{"formula": "amorphous InGaZnO4 of low density (4.75 g/cm³)", "case": "O atom (bonded to 1 In and 3 Zn; to 1 Ga and 2 Zn without the defect; 2.66 Å from the defect) at an O vacancy holding two H (charge 0; as two H on metals; the missing O was bonded to 1 In and 3 Zn; nearest metals Zn at 1.8 Å, In at 1.9 Å, Zn at 2.0 Å, Zn at 3.2 Å and Zn at 3.2 Å)", "xc": "r2SCAN meta-GGA", "remark": "such values missed their lab check; a learned potential made the glass; includes a lasting rearrangement of the glass", "¹⁷O quadrupolar coupling constant C_Q [MHz]": 2.59, "quadrupole asymmetry parameter η": 0.56}
{"formula": "amorphous In-Ga-O with In:Ga = 1:1", "case": "O atom (bonded to 3 In and 1 Ga; 3.20 Å from the defect) at an O vacancy holding one H (charge +1; as H on metal; the missing O was bonded to 1 In and 2 Ga; nearest metals Ga at 1.6 Å, In at 2.2 Å, Ga at 2.8 Å, In at 3.4 Å and Ga at 3.6 Å)", "xc": "HSE06 on r2SCAN geometries", "remark": "such values missed their lab check; a learned potential made the glass; includes a lasting rearrangement of the glass", "¹⁷O quadrupolar coupling constant C_Q [MHz]": -2.55}